Calculated properties

Rh substituted for one Si atom 4.5 Å below the Si-terminated hexagonal MoSi2(10-11) surface was studied in rev-vdW-DF2, where its height of Rh above the clean surface's top atoms equals -4.53 Å, its displacement of Rh from the lattice site equals 0.04 Å, its distance from Rh to the nearest Si equals 2.47 Å, its distance from Rh to the nearest Mo equals 2.67 Å, its Bader charge of Rh equals -0.82 e and its largest displacement of a host atom equals 0.16 Å.